DFT results

formula & case & method & remark & log10 of the uptake rate on Cu(111) over that on SiOCH (150 °C) \\
\hline
bare Cu(111) versus methylated amorphous SiO2 (a model of SiOCH), with 2.8 Si-CH3 and 1.4 OH per nm² & initial uptake of RuO4 after the inhibitor (dimethylamino)dimethyl(octyl)silane (100 Pa; a full layer wherever it stays), precursor at 10 Pa & transition-state theory on optB88-vdW//r2SCAN+rVV10 (no better than guessing on published processes) & r2SCAN+rVV10 missed its lab check on sticking probabilities; first steps on ideal surfaces, not a film's selectivity; one patch of a glass that a learned potential made; the slab may have a lower form; this approach missed its lab check on selectivity; uptake on Cu(111) may be too high; uptake on SiOCH may be too low & 8.9 \\